Y3Sc7(100) in C2/m, 8.3 Å thick layer by HISS (remark: doubtful: it includes the strain energy of another functional's geometry) -> surface energy per unit area 1.23 J/m²